First-principles data

With PET-OMAD-S (machine-learned potential), we obtain for HfRuIrIn (space group F-43m) a bulk modulus B of 204 GPa. With PBEsol, we obtain for hexagonal hafnium tantalum boride HfTaB4 (space group P6/mmm, No. 191) a cell volume per atom of 9.4 A^3/atom. With r2SCAN, we obtain for tetragonal cesium rubidium lithium sulfide CsRbLi2S2 (space group P4mm, No. 99) a formation energy of -1.40 eV per atom. Calculations on orthorhombic SiGe2 (space group Pnnm, No. 58) with HSE06 yield a mean density of states in a window of roughly ±0.2 eV centred on E_F of 0.258 states/eV per atom. Calculations on monoclinic barium calcium nitride BaCaN12 (space group Pm, No. 6) with HSEsol+SOC yield a cell volume per atom of 14.2 A^3/atom. Calculations on tetragonal magnesium cadmium telluride MgCd4Te5 (space group I-4m2, No. 119) (-1% (001) biaxial strain) with r2SCANh yield a cell volume per atom of 34.5 A^3/atom. With LDA, we obtain for Mg2LaAg2 (space group I4/mmm) a mean density of states in a window of roughly ±0.2 eV centred on E_F of 0.705 states/eV per atom. Calculations on tetragonal calcium barium telluride Ca4BaTe5 (space group I4/mmm, No. 139) with r2SCAN+rVV10 yield a formation energy of -1.91 eV per atom. With r2SCAN, we obtain for GaRhF6 (space group R-3) a lowest zone-centre optic mode frequency (negative when imaginary) of 167.7 cm⁻¹, a direction-averaged optical dielectric constant of 2.932, a long-wavelength index of refraction (isotropic average) of 1.712 and an extraordinary minus ordinary refractive index of 0.044. With PET-OMat-S (machine-learned potential), we obtain for orthorhombic Au3Al intermetallic (space group Imm2, No. 44) (remark: doubtful: it relaxed to a cell whose proportions differ from the given one's by over 8%) a formation energy of -0.25 eV per atom. Calculations on rock-salt lead telluride with r2SCAN yield a unit cell dimension a of 6.535 angstrom, a ρ_calc of 7.969 g/cm^3, an average distance from each atom to its closest neighbor of 3.267 angstrom, a smallest first-neighbour distance of tellurium of 3.267 angstrom and a maximum distance from Te to its first-shell neighbors of 3.267 angstrom. Measurements on PbTe (Fm-3m) find a = 6.443 Å (rock salt, 300 K) and a density of 8.16 g/cm³ (altaite, 293 K). Calculations on rhombohedral magnesium cadmium zinc sulfide MgCdZnS3 (space group R3m, No. 160) with SevenNet-0 (machine-learned potential) yield a shear modulus (VRH average) of 20.11 GPa, a VRH-averaged elastic modulus E of 53.97 GPa, a C11 of 84.75 GPa, a C12 of 44.22 GPa, a C13 of 40.08 GPa and a C33 of 93.84 GPa. With r2SCAN+D4, we obtain for orthorhombic CsBrF2 (space group Pnnm, No. 58) (under an applied pressure of 6 GPa) a calculated band-gap energy of 3.75 eV. With PBEsol, we obtain for Sr2SbSnP (space group P21/m) a harmonic mean of the directional hole effective masses of 1.268 m₀, a shear modulus (VRH average) of 12.74 GPa, a VRH-averaged elastic modulus E of 33.96 GPa, a Poisson's ratio (Hill) of 0.333 and a polycrystalline longitudinal elastic wave velocity v_l of 3.332 km s⁻¹. With LDA, we obtain for tetragonal In2AlP2As (space group I-4m2, No. 119) a cell volume per atom of 23.8 A^3/atom. Calculations on triclinic LiC2HO2 (space group P-1, No. 2) with r2SCAN yield a static relative permittivity of 4.4.